Calculated properties

defect complex of an oxygen vacancy and an added fluorine atom near the a-HfO2/a-In3GaZn2O8 heterointerface, 0.5 angstroms inside the In3GaZn2O8 (amorphous) from interface 1
functional: HSE06
remark: one site in one model; not checked against measurements
fluorine binding energy with respect to interstitial F 5.4 Å into amorphous In3GaZn2O8 (positive = bound), Fermi level at the conduction-band minimum of amorphous In3GaZn2O8: 2.29 eV